With PET-OMat-S (machine-learned potential), we obtain for Mo2CoS4 (C2/m) a formation energy of -0.6 eV/atom.

With PET-OMat-S (machine-learned potential), we obtain for NbW2Mo3 (Cmm2) (remark: without LO-TO splitting) a highest zone-center phonon frequency of 247 cm-1.

With PBE, we obtain for a (100)-oriented Sr2TiSnO6 surface (P4/mbm) (d_slab = 8.5 Å) an electron affinity of 4.0 eV.

With PBE, we obtain for a substitutional Sb impurity at the Pb site (Sb_{Pb}) in a sheet of PbBr2 (doped with 6.25% antimony) a height between the outermost atoms of 3.351 Å, a mean distance from the doped site to its 6 nearest neighbours of 2.940 Å and a change in area per atom of 0.915 %.

Calculations on a substitutional Sr impurity at the K site (Sr_{K}) in KAlF4 (I-4m2) (1-in-8 replacement) with PBE yield a substitution energy of 0.8 eV.

With HSE06, we obtain for the (001) surface of CdSb (Pbca) (12.8 Å film) (remark: doubtful: the step to a band edge, which was taken from another method's bands, may not hold here) an ionization energy of 4.8 eV.

Calculations on Na2LiAg2F5 (Imm2) with SevenNet-0 (machine-learned potential) yield a formation energy of -2.0 eV/atom.

Calculations on Sn substituting for Sb (site 2 of 7) in In7GaAsSb7 (P1) (1 in 14) with PBEsol yield a lattice constant a of 4.527 Å, a lattice constant b of 7.854 Å, a lattice constant c of 15.06 Å, a mean distance from the doped site to its 4 nearest neighbours of 2.776 Å and a change in volume per atom of -0.046 %.